First-principles data

crystal & symmetry & functional & result \\
\hline
BaTiPb$_{2}$O$_{6}$ & P4mm & SevenNet-l3i5 (machine-learned potential) & E$_{f}$ -1.99 eV atom⁻¹ \\
Sc$_{2}$InY$_{2}$N$_{5}$ & C2/m & optB88-vdW & electron band mass 0.36 m_e \\